First-principles data

hexagonal La2O3 (P-3m1, #164), Sr atom occupying a La lattice site (Sr_La), lowest-energy configuration for each charge state by DD-r2SCAN (remark: not checked against measurements) -> Ω_rel for q = -1 with E_F at the valence-band maximum 1.7 Å^3, V_rel (q = -1, E_F = CBM) 1.2 Å^3, dΔE_f/dε for (001) in-plane biaxial strain (positive in tension), q = -1, ε_F = 0 at the VBM -48 meV/%, first derivative of the defect formation energy with respect to tensile strain, [100] uniaxial stress, q = -1, Fermi level pinned at the top of the valence band -9 meV/%
rutile SnO2, F atom occupying an O lattice site (F_O), BTE-RTA, T = 300 K, q = +1, n_def = 1e20 cm⁻³, carrier-phonon scattering not included by HSE06 (partly with r2SCAN force constants) + T-matrix and Boltzmann transport (remark: the same calculation in r2SCAN missed its lab check on dopants that give free carriers; the defect's scattering is probably a little low) -> frequency below which phonons contribute 50% of κ_L 2.9 THz, MFP below which phonons contribute 50% of the lattice thermal conductivity 83 nm
antipolar orthorhombic (Pbca) HfO2 doped with 3.12 cat.% Mg, charge-compensated by oxygen vacancies on 1.56% of the O sites, epitaxially strained to the (111) plane of the polar phase at +2% biaxial strain, in its own lowest-energy orientation, single Hf31MgO63 SQS by DFT (LDA) (remark: not checked against measurements) -> energy difference from the polar Pca2_1 film, E − E_film(Pca2_1) -4.5 meV per formula unit
gaseous OsF, name: osmium monofluoride by ωB97M-V//ωB97X-D3(BJ) -> spin degeneracy of the electronic ground state 4
amorphous ternary oxide containing indium and zinc in a mole ratio of 2 to 1, O atom (bonded to 2 In and 1 Zn at 1.91 to 2.12 Å), no defects, quench #1 by r2SCAN with semicore states (remark: such values missed their lab check; a learned potential made the glass) -> ¹⁷O quadrupole coupling constant (C_Q) 4.51 MHz
glassy In2O3, In atom (bonded to 6 O and 1 H; to 6 O without the defect; 2.02 Å from the defect) at interstitial H (charge -1; as H on metal; nearest metals In at 1.8 Å, In at 2.0 Å, In at 2.2 Å, In at 3.0 Å and In at 3.4 Å) by HSE06 on r2SCAN geometries (remark: such values missed their lab check, which had only other elements; a learned potential made the glass; usually not the lowest form at this charge; includes a lasting rearrangement of the glass) -> nuclear quadrupole interaction constant C_Q(¹¹⁵In) -263 MHz
gas-phase reaction Al(CH3CH(CH2)CH3)2(MeCp) → Al(CH3CH(CH2)CH3)(CH3CHCH2)(MeCp) + CH3 by PBE0-D3(BJ) (remark: not checked against measurements) -> ΔH_rxn at 298 K 320.0 kJ mol⁻¹, reaction entropy ΔS at T = 298 K and p = 1 bar 171 J/(mol K)
HfSi (hafnium silicide) (Pnma, #62), hop of a host Hf atom into an adjacent Hf vacancy, 3.38 Å hop along (0.15, 0.5, 0.5) in fractional coordinates by PBEsol + a wind-force scattering model (remark: the same calculation in r2SCAN missed its lab check; its sign is often wrong in transition metals) -> electron-wind coefficient K = Z*_wind ρ for current along the jump (negative for a push along the electron flow) -101 μΩ cm
vapor-phase elimination of atomic Br from OsBr2 to give OsBr by B2GP-PLYP-D3(BJ)//ωB97X-D3(BJ) (remark: not checked against measurements; includes a large, rough spin-orbit shift) -> energy required to break the bond at T = 0 K 3.56 eV
reaction AlH3(N(CH3)3)* → AlH2(N(CH3)3)* + H* on Al-terminated RuAl(100) precovered with 14.9 Al per nm², lateral cell area: 1.07 nm² by RPBE//rev-vdW-DF2 (remark: a bond is so stretched that an adsorbate may be little more than its pieces; an adsorbed state may be short-lived; the layer is metastable) -> forward barrier E_a,fwd, referenced to the adsorbed reactant 0.32 eV
I⁻ formation from gaseous SiH2I2 by electron-induced ion-pair dissociation, leaving SiH2I⁺ by ωB97M-V//ωB97X-D3(BJ) (remark: not checked against measurements) -> thermochemical onset at 0 K 7.68 eV
AlCl2I* → AlClI* + Cl* on the Al-terminated θ-CuAl2(001) surface by rev-vdW-DF2 (remark: this method missed its lab check) -> forward barrier E_a,fwd, referenced to the adsorbed reactant 0.35 eV, apparent activation barrier, referenced to the gas-phase reactant -1.64 eV
Mo(110) covered by one pseudomorphic Nb monolayer by DFT (PBEsol) (remark: the added element's arrangement is assumed) -> workfunction 4.7 eV
gaseous Se(CF3), name: (trifluoromethyl)selenium by binary-encounter-Bethe (BEB) theory on Hartree-Fock orbitals with an ωB97M-V threshold (remark: not checked against measurements) -> total ionization cross section at an incident electron energy of 100 eV 7.48 Å², total ionization cross section at an incident electron energy of 200 eV 6.49 Å², total ionization cross section at an incident electron energy of 500 eV 4.13 Å², total ionization cross section at an incident electron energy of 1000 eV 2.59 Å²
amorphous Ga-Zn oxide (Ga:Zn = 1:5), O atom (neighbours Ga at 1.98 Å (which has 5 O), Zn at 1.99 Å (4 O), Zn at 2.03 Å (5 O), Zn at 2.04 Å (5 O); 2.45 Å from the defect) at interstitial H (charge 0; as H on metal; nearest metals Zn at 1.7 Å, Zn at 1.8 Å, Zn at 3.0 Å, Zn at 3.1 Å and Zn at 3.3 Å) by HSE06 on r2SCAN geometries (remark: a learned potential made the glass; this form is never the stable one in HSE06) -> isotropic component of the ¹⁷O hyperfine tensor -27.1 MHz, ¹⁷O HFC tensor principal value of least magnitude -6.6 MHz, intermediate-magnitude principal value of the ¹⁷O hyperfine tensor -6.8 MHz, largest-magnitude ¹⁷O A-tensor principal component -68.0 MHz
gas-phase reaction Mo(NEtMe)6 → Mo(NHMe)(NEtMe)5 + C2H4 by ωB97M(2)//PBE0-D3(BJ) (remark: not checked against measurements) -> heat of reaction at 298 K (ΔH, negative if exothermic) 73.8 kJ mol⁻¹